| Compound | Symmetry | Functional | Volume [Å³ per atom] |
|---|---|---|---|
| H<sub>2</sub>TeO<sub>4</sub> | #19 | r2SCAN+D3(BJ) | 11 |